Calculated properties

At the RPBE level, B at the Σ11 (332)[1-10] symmetric tilt grain boundary in bcc Mo (one solute atom per 0.93 nm²) (remark: only its sign in r2SCAN was checked against measurements) shows a Rice-Wang ΔW_sep per solute, most favorable free-surface site on either side of the fracture (< 0 embrittling) of 0.31 eV.

According to GGA-PBEsol, fcc Cu symmetric tilt Σ5 (310)/[001] GB with P solute (1 solute atom per 0.81 nm²) (remark: only its sign in r2SCAN was checked against measurements) has a Rice-Wang embrittlement energy per solute atom, signed negative for embrittlers and positive for cohesion enhancers, solute not redistributed after cleavage of -0.51 eV.

According to r2SCAN meta-GGA, S→Al substitution (S in place of Al) at the Σ3 (111)[1-10] symmetric tilt GB in CsCl-structure NiAl (1 solute atom per 0.57 nm²) (remark: not checked against measurements) has a Rice-Wang embrittlement energy per solute atom, signed negative for embrittlers and positive for cohesion enhancers, solute not redistributed after cleavage of -2.08 eV, a work of separation with solute minus that without, per area (solute not moved to another surface site after cleavage) of -0.59 J/m2 and a ΔE_seg,surf vs substitutional site in bulk NiAl, as-cleaved solute position, negative if bound of -3.04 eV.

According to RPBE, Ag at the Σ7 (21-30)[0001] symmetric tilt grain boundary in hcp Ru (one solute atom per 0.61 nm²) (remark: only its sign in r2SCAN was checked against measurements; the host has moments that may be an artifact) has a Rice-Wang embrittlement energy per solute atom, signed negative for embrittlers and positive for cohesion enhancers, solute not redistributed after cleavage of -0.51 eV.

According to r2SCAN meta-GGA, interstitial H segregated to the B20 CoSi(001)/TiN(111) interface with N termination of the TiN (A = 1.15 nm² per solute, coincidence lattice of 6:15 surface meshes, azimuthal rotation 0°, TiN strained by 1.5% and -2.4%) (remark: this method missed its lab check; an idealized interface, with no sites tried inside the TiN; may not be fully relaxed; the host has moments that may be an artifact; the interface was relaxed in a higher electronic state) has a change in ideal work of separation per segregant atom, Rice-Wang thermodynamic model, segregant on the TiN fracture surface (negative if embrittling) of -1.39 eV and a change in work of separation per unit area, solute on the TiN fracture surface of -0.19 J/m2.

According to r2SCAN meta-GGA, manganese at the Σ3 (111)[1-10] symmetric tilt grain boundary in fcc rhodium (1 solute atom per 0.75 nm²) (remark: only its sign was checked against measurements; the host has moments that may be an artifact) has a Rice-Wang ΔW_sep per solute, most favorable free-surface site on either side of the fracture (< 0 embrittling) of -0.20 eV and a change in work of separation per unit area (solute at its most stable site on either fracture surface) of -0.04 J/m2.